We ran LDA on SrAu2Cd (space group R-3m) and found that its atomic volume is 23.3 Å3/atom. We ran HSE06 on tetragonal ZnSc2Ta3 (space group P4/mmm, tetragonal) and found that its atomic volume is 18.9 Å3/atom. When tetragonal Zr2N (space group I41/amd, tetragonal) is calculated with PBEsol, the atomic volume is 16.0 Å3/atom. We ran PBEsol on orthorhombic Ga2TiHfSb2 (space group Imma, orthorhombic) and found that its atomic volume is 19.7 Å3/atom. We ran HSE06 on tetragonal MoW5 (space group P4/mmm, tetragonal) and found that its atomic volume is 15.8 Å3/atom. We ran r2SCAN on tetragonal In5Au (space group P4/mmm, tetragonal) and found that its atomic volume is 24.4 Å3/atom. We ran HSE06 on rhombohedral Cd4RbP2Sb (space group R-3m, rhombohedral) and found that its atomic volume is 27.7 Å3/atom. When In2TeS4 (space group C2/m) is calculated with HSE06+D3, the atomic volume is 27.4 Å3/atom. When trigonal C3Ge2Si (space group P3m1, trigonal) is calculated with PBEsol, the atomic volume is 11.4 Å3/atom. When orthorhombic AlCd4 (space group Immm, orthorhombic) is calculated with PBEsol, the atomic volume is 20.3 Å3/atom. When tetragonal Hf2Si (space group I4/mcm, tetragonal) is calculated with M06-SX, the atomic volume is 18.5 Å3/atom. We ran r2SCAN+SOC on tetragonal PdPtHf4 (space group P4/mmm, tetragonal) (-1.2% strain applied along the [001] axis) and found that its atomic volume is 19.1 Å3/atom. When tetragonal ZrOSe (space group P4/nmm, tetragonal) is calculated with HSE06, the atomic volume is 14.8 Å3/atom. We ran PBEsol on tetragonal AgY5 (space group P4/mmm, tetragonal) and found that its atomic volume is 28.4 Å3/atom. We ran MACE-MPA-0 (machine-learned potential) on Ag2In2SnSb (space group P-4m2) and found that its atomic volume is 26.2 Å3/atom. We ran HSE06+D3(BJ) on trigonal Sn3S5Se (space group P31m, trigonal) ((0001) biaxial strain, ε = -0.75%) and found that its atomic volume is 22.1 Å3/atom.